| Crystal | Symmetry | Case | Method | Remark | Result |
|---|---|---|---|---|---|
| Mg3Pd4Al intermetallic | I4/mmm | - | DFT-r2SCAN | - | density of states within about 0.2 eV of the Fermi level 0.369 states/eV per atom |
| manganese copper nitride (Mn7CuN2) | P4/mmm | - | DFT-r2SCAN | - | density of states within about 0.2 eV of the Fermi level 0.537 states/eV per atom; spin polarisation near the Fermi level -50.96 %; largest spin moment on one atom 3.890 μB |
| LaYZn2Ga2 | P-3m1 | on the lattice of SrYZn2Ga2 | DFT-PBEsol | - | density of states within about 0.2 eV of the Fermi level 0.546 states/eV per atom |
| Hf2NbSe2Te4 | P3m1 | +4.5% biaxial strain in the (0001) plane, other dimensions held | r²SCAN+D3(BJ) | - | density of states within about 0.2 eV of the Fermi level 0.386 states/eV per atom; energy relative to the unstrained cell 35.95 meV/atom; mean in-plane stress, positive in tension 4.480 GPa |
| Ta4AuC2As | P-6m2 | -1.6% biaxial strain in the (0001) plane | DFT-r2SCAN | doubtful: the average over energy may be far from the value at the Fermi level itself, and can even change the other way | density of states within about 0.2 eV of the Fermi level 0.395 states/eV per atom |
| zirconium telluride (ZrTe2) | - | 2D sheet | DFT-PBEsol | - | density of states within about 0.2 eV of the Fermi level 0.350 states/eV per atom; mean in-plane Young's modulus of the sheet 44.77 N/m |
| Sc5P4S | I4/mmm | at 6 GPa | HISS | - | density of states within about 0.2 eV of the Fermi level 0.139 states/eV per atom |
| Ti3CrCN | Amm2 | on the lattice of Ti3MoCN | DFT-HSE06 | - | density of states within about 0.2 eV of the Fermi level 0.286 states/eV per atom; spin polarisation near the Fermi level -30.02 %; largest spin moment on one atom 2.156 μB |
| Ti2MnIn intermetallic | P4/mmm | - | DFT-PBEsol | - | density of states within about 0.2 eV of the Fermi level 0.514 states/eV per atom; mean Fermi velocity 2.617 10⁵ m/s |
| lead tin zinc selenide (PbSn2ZnSe4) | P2/m | - | DFT-PBEsol | - | density of states within about 0.2 eV of the Fermi level 0.122 states/eV per atom |
| BaCa2Sn intermetallic | Cmcm | - | AM05 | - | density of states within about 0.2 eV of the Fermi level 0.529 states/eV per atom; shear modulus (Hill average) 14.00 GPa; Young's modulus (Hill average) 35.30 GPa; Poisson's ratio (Hill average) 0.261; longitudinal speed of sound in a polycrystal 3.453 km/s; transverse speed of sound in a polycrystal 1.965 km/s |
| Sc4Ir3 intermetallic | R-3m | +1% uniaxial strain along [11-20], other dimensions held | DFT-HSE06 | - | density of states within about 0.2 eV of the Fermi level 0.555 states/eV per atom; energy relative to the unstrained cell 1.197 meV/atom; uniaxial stress, positive in tension 1.990 GPa |